First-principles data

- Li2ZnSnS4 (space group No. 121): MACE-MPA-0 (machine-learned potential) Voigt–Reuss–Hill shear modulus 20.22 GPa, Young's modulus E in the Hill approximation 52.01 GPa, relative energy vs. the I-4 polymorph 10.89 meV atom⁻¹, Poisson's ratio ν_H in the Hill approximation 0.286, polycrystalline longitudinal sound velocity 4.646 km/s, S-wave velocity of the polycrystalline material 2.543 km/s
- CrMoCN (space group No. 187), at 2 GPa: PBEsol cell volume per atom 9 Å³ per atom